{"compound": "Hf3VSi2", "space_group": "No. 65", "method": "DFT-HSE06", "calculated band gap [eV]": 0.00}
{"compound": "LiCuSc2Te4", "space_group": "I-42m", "method": "HSE12", "volume [Å³/atom]": 32.1}